Simulation summary

r²SCAN+rVV10 predicts that Aem2 Bi2TeO5(100) on F-43m ZnSe(110) has an interfacial work of separation of 0.38 J/m^2, a shortest film–substrate distance of 2.06 angstrom and a potential step due to the interface dipole of -1.00 eV.

r²SCAN+rVV10 predicts that P-6m2 MoC(10-10) on P42/mnm IrO2(110) has an interfacial work of separation of 2.49 J/m^2, a shortest film–substrate distance of 1.39 angstrom and a contact potential of -0.56 eV.

r²SCAN+rVV10 gives Ti<sub>5</sub>Si<sub>4</sub>(001) (P4<sub>1</sub>2<sub>1</sub>2) grown on HoAuSn(100) (F-43m) (remark: this method failed a lab check: work of separation) an interfacial work of separation of 2.88 J/m^2.

r²SCAN+rVV10 with HSE06 band edges predicts that TiSi(110) (Pnma) on TiCoSb(110) (F-43m) (remark: this method failed a lab check: a barrier's change between two metals on one substrate) has an n-type Schottky barrier height of 0.58 eV and a p-type Schottky barrier height of 0.82 eV.

r²SCAN+rVV10 with HSE06 band edges predicts that YMg(100) (Pm-3m) on SrAgP(10-10) (P6<sub>3</sub>/mmc) (remark: this method failed a lab check: a barrier's change between two metals on one substrate) has an n-type Schottky barrier height of 0.89 eV and a p-type Schottky barrier height of 0.05 eV.

HSE06 + spin-orbit coupling gives the Ge0.90625Si0.09375/Ga0.75Al0.25As heterojunction, (110) orientation, at the in-plane lattice constant of Ga0.75Al0.25As (remark: this method failed a lab check: barrier for electrons) a conduction band offset ΔE<sub>c</sub> (positive if lower in Ge0.90625Si0.09375) of 0.193 eV.

r²SCAN+rVV10 predicts that Ta(110) on MgAl2O4(001) (spinel structure) has an interfacial distance of 2.41 angstrom.

r²SCAN with HSE06 band edges gives Sc5Si3 on F-terminated diamond(111) (remark: this method failed its lab check) an n-type Schottky barrier height of 0.35 eV and a p-type Schottky barrier height of 4.95 eV.

r²SCAN+rVV10 predicts that Fm-3m TaC(100) on P-62m SrP(10-10) has a shortest film–substrate distance of 2.66 angstrom and a potential step due to the interface dipole of 1.27 eV.

r²SCAN+rVV10 gives monolayer HfSe2 on Cu(111) a work of separation without relaxation of 0.899 J/m^2, an interlayer distance of 2.416 angstrom, a WF of the contact of 4.946 eV and a change in vacuum level upon adsorption of the 2D material of -0.182 eV.

r2SCAN meta-GGA predicts that tellurium substituted for arsenic at the interface of AlAs grown on GaAs(001) (0.78×10¹⁴ per cm²) has an E<sub>seg</sub> (relative to bulk GaAs) of 0.05 eV and an E<sub>seg</sub> (relative to bulk AlAs) of -0.05 eV.

r²SCAN+rVV10 with HSE06 band edges predicts that Ga<sub>2</sub>AsP(112) (P-4m2) [zincblende (110)]/ZnGeAs<sub>2</sub>(110) (I-42d), lattice match 2 (remark: not checked against measurements) has a valence band offset ΔE<sub>v</sub> (positive if lower in ZnGeAs<sub>2</sub>) of -0.29 eV and a conduction band offset ΔE<sub>c</sub> (positive if lower in ZnGeAs<sub>2</sub>) of 0.45 eV.

r2SCAN meta-GGA gives a largely disordered Lu<sub>3</sub>Ru electrode on a-HfO<sub>2</sub>, interfacial oxygen 7 nm⁻² (remark: a learned potential made the glass) a Φ<sub>m</sub>,vac (separated metal slab) of 3.337 eV.

r²SCAN+rVV10 with HSE06 band edges predicts that SrSb<sub>2</sub>O<sub>6</sub>(10-12) (P-31m)/AlGa<sub>3</sub>N<sub>4</sub>(010) (Cm) [wurtzite (11-20)] has a valence band offset ΔE<sub>v</sub> (positive if lower in AlGa<sub>3</sub>N<sub>4</sub>) of -2.84 eV and a conduction band offset ΔE<sub>c</sub> (positive if lower in AlGa<sub>3</sub>N<sub>4</sub>) of -1.72 eV.

r²SCAN with HSE06 band edges gives PdSb on CdSe(0001) (remark: this method failed its lab check) an n-type Schottky barrier height of 0.05 eV and a p-type Schottky barrier height of 1.36 eV.

r²SCAN+rVV10 predicts that cubic perovskite-type KMgF<sub>3</sub>(110) with a Rh(001) overlayer has an interfacial distance of 2.15 angstrom.

r²SCAN+rVV10 gives FeNi<sub>3</sub>(110) (Pm-3m) grown on MgO(100) (Fm-3m) (remark: this method failed a lab check: work of separation) an interfacial work of separation of 1.02 J/m^2.

r²SCAN with HSE06 band edges gives the Cr<sub>3</sub>Ge/InP(110) metal-semiconductor junction (remark: this method failed its lab check) an n-type Schottky barrier height of 0.17 eV and a p-type Schottky barrier height of 1.17 eV.

r²SCAN with HSE06 band edges predicts that a crystalline MoTiC<sub>2</sub> electrode on a-HfO<sub>2</sub>, interfacial oxygen 7 nm⁻² (remark: a learned potential made the glass; doubtful) has a p-type Schottky barrier height of 3.765 eV.

r²SCAN+rVV10 gives AlSb(110) (F-43m)/CdSe(110) (F-43m), lattice match 2 (remark: this method missed its lab check) a valence band offset ΔE<sub>v</sub> (positive if lower in CdSe) of 1.07 eV and a conduction band offset ΔE<sub>c</sub> (positive if lower in CdSe) of 1.41 eV.

r²SCAN+rVV10 gives AlInAs<sub>2</sub>(112) (P-4m2) [zincblende (110)]/AlGaAs<sub>2</sub>(112) (P-4m2) [zincblende (110)], lattice match 2 (remark: not checked against measurements) a valence band offset ΔE<sub>v</sub> (positive if lower in AlGaAs<sub>2</sub>) of 0.12 eV and a conduction band offset ΔE<sub>c</sub> (positive if lower in AlGaAs<sub>2</sub>) of -0.12 eV.

a dielectric-dependent hybrid + spin-orbit coupling gives the BaTiO<sub>3</sub>/AgSb<sub>0.75</sub>Nb<sub>0.25</sub>O<sub>3</sub> heterojunction, (001) orientation, at the in-plane lattice constant of SrTiO<sub>3</sub> (remark: this method failed a lab check: barrier for electrons) a conduction band offset ΔE<sub>c</sub> (positive if lower in BaTiO<sub>3</sub>) of -0.677 eV.

r²SCAN+rVV10 gives a vertical W<sub>0.75</sub>Mo<sub>0.25</sub>Se<sub>2</sub>/PtSe<sub>2</sub> heterostructure of monolayers a binding energy between the layers of 15.90 meV/Å^2, an interlayer distance of 3.495 angstrom and an interface dipole barrier of -0.064 eV.

r2SCAN meta-GGA predicts that a Ca<sub>3</sub>W electrode on a-Al<sub>2</sub>O<sub>3</sub> (remark: a learned potential made the glass) has a Φ<sub>m</sub>,vac (separated metal slab) of 2.749 eV.

HSE06 hybrid DFT gives H interstitial at the Ti<sub>5</sub>Si<sub>3</sub>/Si<sub>0.5</sub>Ge<sub>0.5</sub> interface with Ti<sub>5</sub>Si<sub>3</sub>(0001) ∥ Si<sub>0.5</sub>Ge<sub>0.5</sub>(111) (1.88×10¹⁴ per cm²) (remark: an idealized interface; the same calculation in r2SCAN failed its lab check) an electron Schottky barrier height shift, doped minus undoped of -0.06 eV.

r²SCAN with HSE06 band edges predicts that the Zr<sub>3</sub>Cu<sub>4</sub>Si<sub>2</sub>/AlGaAs<sub>2</sub>(001) metal-semiconductor junction (remark: this method failed its lab check) has an n-type Schottky barrier height of 0.78 eV and a p-type Schottky barrier height of 0.96 eV.

r²SCAN+rVV10 gives Ti<sub>2</sub>AlC(0001) (P6<sub>3</sub>/mmc) grown on In<sub>4</sub>Sn<sub>3</sub>O<sub>12</sub>(001) (P-1) (remark: this method failed a lab check: work of separation) an interfacial work of separation of 4.91 J/m^2.

r²SCAN+rVV10 with HSE06 band edges gives P(010) (Cmce)/HoN(100) (Fm-3m) (remark: 4f levels left out) a valence band offset ΔE<sub>v</sub> (positive if lower in HoN) of -0.15 eV and a conduction band offset ΔE<sub>c</sub> (positive if lower in HoN) of -0.59 eV.

r²SCAN+rVV10 gives PtGe(001) (Pnma) grown on SrTiN<sub>2</sub>(001) (P4/nmm) a shortest film–substrate distance of 1.92 angstrom and a potential step due to the interface dipole of 3.22 eV.

r²SCAN+rVV10 with HSE06 band edges gives CaTiSiO<sub>5</sub>(100) (P2<sub>1</sub>/c)/K<sub>2</sub>PtS<sub>2</sub>(001) (Immm) a valence band offset ΔE<sub>v</sub> (positive if lower in K<sub>2</sub>PtS<sub>2</sub>) of -3.62 eV and a conduction band offset ΔE<sub>c</sub> (positive if lower in K<sub>2</sub>PtS<sub>2</sub>) of -1.28 eV.

r²SCAN+rVV10 predicts that NiWO<sub>4</sub>(010) (P2/c) grown on MnTiO<sub>3</sub>(0001) (R-3) has an interfacial work of separation of 0.99 J/m^2, a shortest film–substrate distance of 2.02 angstrom and a potential step due to the interface dipole of 0.71 eV.

r²SCAN with HSE06 band edges predicts that the BePd/InAlAs<sub>2</sub>(001) metal-semiconductor junction (remark: this method failed its lab check) has an n-type Schottky barrier height of 0.76 eV and a p-type Schottky barrier height of 0.60 eV.